DFT results

1. Si4O5N2 on Si(001), N dangling bond (backed by two Si) with S in place of the N (charge 0; 4.8 Å into the amorphous Si4O5N2 from the interface; nearest its centre are S at 0.0 Å, Si at 2.1 Å and Si at 2.1 Å) in a stack: PBEsol on HSE06 geometries (remark: atoms' shifts narrowly missed their lab check; one small model of the interface) initial-state N 1s binding-energy shift caused by the defect (one atom 3.2 Å from the defect's centre) 0.16 eV, initial-state O 1s binding-energy shift caused by the defect (one atom 3.2 Å from the defect's centre, the lower in value of 2 sorts there) -0.16 eV, initial-state O 1s binding-energy shift caused by the defect (one atom 3.2 Å from the defect's centre, the higher in value of 2 sorts there) 0.16 eV, initial-state Si 2p binding-energy shift caused by the defect (one atom 3.4 Å from the defect's centre) -0.04 eV, initial-state O 1s binding-energy shift caused by the defect (one atom 3.5 Å from the defect's centre) 0.02 eV, initial-state O 1s binding-energy shift caused by the defect (one atom 3.6 Å from the defect's centre) -0.01 eV